{"formula": "tetragonal Ti2O(PO4)2", "sg": "I4/mmm, no. 139", "xc": "r2SCAN", "formation energy [eV/atom]": -2.81}
{"formula": "K2PdBi2", "sg": "Cmmm", "xc": "r2SCAN+rVV10", "formation energy [eV/atom]": -0.40}